Computed values

DD-r2SCANH gives a Si-on-Ge substitution in NaGaGeS4 [I-4] (1-in-4 replacement) a computed maximum bandgap in the neighbourhood of the Fermi energy of 4.878 eV and a computed occupied-unoccupied gap of 4.878 eV.